{"formula": "baddeleyite-type hafnium oxide", "case": "Zr–S defect pair (ZrHf–SO), charge -1, spin 1/2, on the O site with 3 Hf at a mean 2.08 Å, about C1 symmetry, nucleus: Hf with 7 O at 2.05 to 2.27 Å, 3.16 Å from the atom with the most spin", "xc": "HSE06", "remark": "hardly checked against measurements for such a metal; the isotropic part lacks core polarization", "smallest-magnitude principal value of the ¹⁷⁷Hf hyperfine tensor [MHz]": -7.49, "principal component of A(¹⁷⁷Hf) with the second-largest magnitude [MHz]": -16.3, "¹⁷⁷Hf HFC principal value A_ii (greatest in magnitude) [MHz]": -19.6}